First-principles data

LDA gives a free-standing 2D crystal of ordered PbS₀.₅Se₀.₅ (+1% uniaxial strain along a shortest lattice vector) (remark: doubtful) an ionization potential of 4.59 eV. LDA predicts that a free-standing 2D crystal of ordered TlCl₀.₅I₀.₅ (remark: doubtful) has an ionization potential of 4.82 eV. PBE gives a sheet of InCr3O4Cl4 (+1.5% biaxial strain in its plane) (remark: doubtful) an ionization potential of 5.92 eV. HSE06@PBE gives a free-standing 2D crystal of molybdenum ditelluride an ionization potential of 4.96 eV. HSE06 predicts that a free-standing 2D crystal of platinum disulfide has an ionization potential of 7.03 eV. HSE06@PBE gives a free-standing 2D crystal of ordered W₀.₇₅Mo₀.₂₅S₂ (+2% uniaxial strain in its plane, at right angles to a shortest lattice vector) an ionization potential of 5.95 eV. PBEsol gives a free-standing 2D crystal of ordered WS₁.₅Se₀.₅ (+3% biaxial strain in its plane) (remark: doubtful) an ionization potential of 5.30 eV. HSE06 predicts that a sheet of ZrSnS4 (on the lattice of ZrSnSe4) has an ionization potential of 7.30 eV. PBE predicts that a sheet of InBr has an ionization potential of 5.05 eV. HSE06@PBE predicts that a sheet of WMoTe4 (+0.8% biaxial strain in its plane) has an ionization potential of 4.91 eV. HSE06 gives a free-standing 2D crystal of TlGaSSe (remark: doubtful) an ionization potential of 7.21 eV. r2SCAN gives a free-standing 2D crystal of ScGeBiS₄ (remark: doubtful) an ionization potential of 6.85 eV. PBEsol predicts that a free-standing 2D crystal of yttrium chloride has an ionization potential of 8.35 eV. PBE gives a free-standing 2D crystal of molybdenum diselenide (on the lattice of MoS2) an ionization potential of 5.27 eV. PBE predicts that a free-standing 2D crystal of MgAu₂SiS₄ has an ionization potential of 5.41 eV. PBE predicts that a free-standing 2D crystal of ordered InSe₀.₅S₀.₅ (+2.4% uniaxial strain along a shortest lattice vector) (remark: doubtful) has an ionization potential of 6.10 eV.